r2SCAN meta-GGA predicts that La₂Au₃GaAl₄ [P-4m2] has a Drude plasma frequency of 4.8 eV, an rms electron speed at EF of 0.72 ×10⁶ m/s, an Allen–Dynes logarithmically averaged phonon energy of 12 meV, a λ-weighted rms phonon frequency √⟨ω²⟩ of 18 meV, a λ⟨ω²⟩ of 120 meV² and a phonon energy at which the cumulative electron-phonon coupling λ(ω) reaches half its total of 11 meV.
PBEsol + spin-orbit coupling predicts that LuPtIn [P-62m] has a Drude plasma frequency of 3.6 eV, an rms electron speed at EF of 0.38 ×10⁶ m/s, a sum of the spin-up and spin-down DOS at the Fermi energy of 0.68 per eV per atom, a λ of 0.47, a λtr of 0.50 and a phonon energy at which the cumulative transport electron-phonon coupling reaches half its total of 11 meV.
r2SCAN meta-GGA predicts that La₃MgIn₂ [P-3m1] has an ωp (E ∥ a) of 2.1 eV and a plasma frequency ωp along c of 2.1 eV.
r2SCAN meta-GGA gives Ta₅Se₂ [I4/mmm] an ωp (E ∥ a) of 4.2 eV and a plasma frequency ωp along c of 1.7 eV.